DFT results

Formula  Symmetry  Case  Method  Remark  Substitution energy [eV]
TiPtSi  Pnma  Zr substituting for Ti, 1 in 8  GAM  -  -0.4
Mg₃Zr₂Ga₃  Pmmm  Cd-for-Mg substitution (site 1 of 3), substituted fraction x = 1/12  r²SCAN  -  -0.1
A15 Mo₃Ge  -  Li-for-Mo substitution, substituted fraction x = 1/24  r²SCAN  -  0.7
CdGePAs  Cc  S-for-P substitution, substituted fraction x = 1/8  r2SCAN+D3(BJ)-ATM  -  0.2
Ag2FeSnS4  Fmm2  Al substituting for Sn, 1 in 4  MACE-MPA-0+D3(BJ) (machine-learned potential)  -  -1.6
ZrTa₂Si₂  P4/mbm  Hf-for-Zr substitution, substituted fraction x = 1/6  MACE-MPA-0 (machine-learned potential)  -  0.0
Mg₂Ga₉Al  P4/mmm  Si-for-Ga substitution (site 1 of 4), substituted fraction x = 1/18  GAM  doubtful: it relaxed to a cell whose proportions differ from the given one's by over 8%  0.6
cubic indium nitride  -  Nb-for-In substitution, substituted fraction x = 1/16  GGA-PBEsol  -  -1.6
D019 MoIr₃  -  Cu-for-Mo substitution, substituted fraction x = 1/6  GGA-PBEsol  -  1.7
Bi₃TeSe₃  P2₁/m  Mo-for-Bi substitution (next to 4 Se and 2 Te), substituted fraction x = 1/12  PET-OMat-S (machine-learned potential)  -  1.7
Mg2Cd2ZnTe5  Cm  Se substituting for Te (site 1 of 5), 1 in 15  LDA  doubtful: it includes the strain energy of another functional's geometry  -0.7
CoMnO3  R-3  V substituting for Mn, 1 in 8  optPBE-vdW  doubtful: it includes the strain energy of another functional's geometry  -1.7